Simulation summary

When lanthanum diarsenide [Cmce, No. 64] is calculated with r²SCAN+rVV10, the colour CIELAB (L*) is 70, the colour CIELAB (a*) is 2, the colour CIELAB (b*) is 9 and the colour CIELAB (C*) is 9.

We ran r²SCAN+rVV10 on C20H20F6O4PS12 [P-1, No. 2] and found that its colour CIELAB (L*) is 39, its colour CIELAB (a*) is 0.00, its colour CIELAB (b*) is -7 and its colour CIELAB (C*) is 7.

We ran r2SCAN on the Ni-Pd-Zn compound Ni3PdZn4 [R-3m, No. 166] and found that its colour CIELAB (L*) is 78, its colour CIELAB (a*) is 0.00, its colour CIELAB (b*) is 8 and its colour CIELAB (C*) is 8.

We ran r2SCAN on ordered Cu3Ga0.5Al0.5 [Pmm2, No. 25] and found that its colour CIELAB (L*) is 86, its colour CIELAB (a*) is 3, its colour CIELAB (b*) is 32 and its colour CIELAB (C*) is 32.

When Ba2Au2Al6Ge3 [I4mm] is calculated with r2SCAN, the colour CIELAB (L*) is 76, the colour CIELAB (a*) is -3, the colour CIELAB (b*) is -2 and the colour CIELAB (C*) is 4.

We ran r2SCAN on the Nb-Ni-Pd compound NbNiPd [Cmcm, No. 63] and found that its colour CIELAB (L*) is 80, its colour CIELAB (a*) is 1, its colour CIELAB (b*) is 0.00 and its colour CIELAB (C*) is 1.

When AsGe2Ni9 [P4/mmm, No. 123] is calculated with r2SCAN, the colour CIELAB (L*) is 85, the colour CIELAB (a*) is 0.00, the colour CIELAB (b*) is 9 and the colour CIELAB (C*) is 9.

We ran r2SCAN on V4ReRu [P4/mmm] and found that its colour CIELAB (L*) is 81, its colour CIELAB (a*) is -1, its colour CIELAB (b*) is -1 and its colour CIELAB (C*) is 1.

We ran r2SCAN on the La-Pt-Au-Al compound La2Pt3AuAl4 [P-4m2, No. 115] and found that its colour CIELAB (L*) is 79, its colour CIELAB (a*) is 4, its colour CIELAB (b*) is 4 and its colour CIELAB (C*) is 5.

We ran r2SCAN on Sr2Pd6InGe [C2/m] and found that its colour CIELAB (L*) is 77, its colour CIELAB (a*) is 0.00, its colour CIELAB (b*) is -4 and its colour CIELAB (C*) is 4.

We ran r2SCAN on C3NTi4 [R-3m, No. 166] and found that its colour CIELAB (L*) is 71, its colour CIELAB (a*) is -4, its colour CIELAB (b*) is -3 and its colour CIELAB (C*) is 5.

When the Ti-V-Mn compound TiV2Mn3 [P4/mmm, No. 123] is calculated with r2SCAN, the colour CIELAB (L*) is 74, the colour CIELAB (a*) is 2, the colour CIELAB (b*) is -1 and the colour CIELAB (C*) is 2.

We ran r2SCAN on the Ta-Pd-Au compound TaPd2Au2 [C2/m, No. 12] and found that its colour CIELAB (L*) is 79, its colour CIELAB (a*) is 0.00, its colour CIELAB (b*) is 3 and its colour CIELAB (C*) is 3.

We ran r2SCAN on the Zr-Co-Ru compound Zr4CoRu3 [P4/mmm, No. 123] and found that its colour CIELAB (L*) is 76, its colour CIELAB (a*) is 1, its colour CIELAB (b*) is 0.00 and its colour CIELAB (C*) is 1.

When the Sc-Ag-Sn compound Sc2AgSn4 [I4/mmm, No. 139] is calculated with r2SCAN, the colour CIELAB (L*) is 83, the colour CIELAB (a*) is -1, the colour CIELAB (b*) is 3 and the colour CIELAB (C*) is 3.

We ran r2SCAN on Ta3Mo4 [R-3m] and found that its colour CIELAB (L*) is 80, its colour CIELAB (a*) is 1, its colour CIELAB (b*) is 2 and its colour CIELAB (C*) is 2.

When the La-Mg-Ru compound LaMgRu [C2/m, No. 12] is calculated with r2SCAN, the colour CIELAB (L*) is 79, the colour CIELAB (a*) is 2, the colour CIELAB (b*) is 1 and the colour CIELAB (C*) is 2.

We ran r2SCAN on La4Pd2O [I4/mmm] and found that its colour CIELAB (L*) is 75, its colour CIELAB (a*) is -4, its colour CIELAB (b*) is 13 and its colour CIELAB (C*) is 13.

When the Nb-Ir-Zn compound NbIr2Zn [I4/mmm, No. 139] is calculated with r2SCAN, the colour CIELAB (L*) is 78, the colour CIELAB (a*) is 2, the colour CIELAB (b*) is 0.00 and the colour CIELAB (C*) is 2.

We ran r2SCAN on the Y-Ni-In compound Y3NiIn5 [P-62m, No. 189] and found that its colour CIELAB (L*) is 75, its colour CIELAB (a*) is 2, its colour CIELAB (b*) is -2 and its colour CIELAB (C*) is 3.

We ran r2SCAN on La3CoIn [C2/m] and found that its colour CIELAB (L*) is 81, its colour CIELAB (a*) is -1, its colour CIELAB (b*) is 1 and its colour CIELAB (C*) is 2.

We ran r2SCAN on the La-Pd-Ga compound La3Pd3Ga8 [Immm, No. 71] and found that its colour CIELAB (L*) is 82, its colour CIELAB (a*) is 0.00, its colour CIELAB (b*) is 1 and its colour CIELAB (C*) is 1.

When the Ca-Zn-Al compound Ca4Zn3Al [R-3m, No. 166] is calculated with r2SCAN, the colour CIELAB (L*) is 78, the colour CIELAB (a*) is -4, the colour CIELAB (b*) is -6 and the colour CIELAB (C*) is 7.

We ran r2SCAN on the Ba-Mg-Pt-In compound BaMgPt2In [I-4m2, No. 119] and found that its colour CIELAB (L*) is 74, its colour CIELAB (a*) is 9, its colour CIELAB (b*) is 4 and its colour CIELAB (C*) is 10.

We ran r2SCAN on the Y-Ni-Au-Ga compound Y2NiAuGa4 [Amm2, No. 38] and found that its colour CIELAB (L*) is 78, its colour CIELAB (a*) is 0.00, its colour CIELAB (b*) is 2 and its colour CIELAB (C*) is 2.

We ran r2SCAN on the Ti-Pd-Cu compound Ti2Pd2Cu3 [C2/m, No. 12] and found that its colour CIELAB (L*) is 76, its colour CIELAB (a*) is 1, its colour CIELAB (b*) is -1 and its colour CIELAB (C*) is 1.

We ran r2SCAN on the Mg-Au compound Mg3Au [P-3c1, No. 165] and found that its colour CIELAB (L*) is 88, its colour CIELAB (a*) is -2, its colour CIELAB (b*) is 0.00 and its colour CIELAB (C*) is 2.

When Ge5SbTe4 [I4/mmm, No. 139] is calculated with r²SCAN+rVV10, the colour CIELAB (L*) is 92, the colour CIELAB (a*) is 1, the colour CIELAB (b*) is -1 and the colour CIELAB (C*) is 2.

We ran r2SCAN on Hf2CuSi [P21/m] and found that its colour CIELAB (L*) is 73, its colour CIELAB (a*) is 0.00, its colour CIELAB (b*) is 11 and its colour CIELAB (C*) is 11.

We ran r2SCAN on CaGa2Al [Pnma] and found that its colour CIELAB (L*) is 78, its colour CIELAB (a*) is -2, its colour CIELAB (b*) is -4 and its colour CIELAB (C*) is 4.

We ran r2SCAN on RhNb3S6 [P-1] and found that its colour CIELAB (L*) is 69, its colour CIELAB (a*) is 3, its colour CIELAB (b*) is 0.00 and its colour CIELAB (C*) is 3.

When the Sc-Ru compound Sc2Ru [I4/mmm, No. 139] is calculated with r2SCAN, the colour CIELAB (L*) is 71, the colour CIELAB (a*) is 2, the colour CIELAB (b*) is 1 and the colour CIELAB (C*) is 2.